Calculated properties

Formula  Symmetry  Theory  Remark  Average DOS within approximately ±0.4 eV of the Fermi level [states/eV per atom]
TaSn3Se8  P3m1, #156  r2SCAN+rVV10  doubtful: the average over energy may be far from the value at the Fermi level itself, and can even change the other way  0.210
Hf4Se7Te  P3m1  rVV10  -  0.197